Compound	Symmetry	Case	Functional	Volume [Å³/atom]
PdTi2O6	P42/mnm	no spin	DFT-r2SCAN	10.5
X1-Sm₂SiO₅	-	-	r2SCANh	13.2
Ba₂Al₂Te₅	C2/c, monoclinic	-	DFT-r2SCAN	38.3
ZrRuP2	Pnma	-	r2SCAN+rVV10	17.2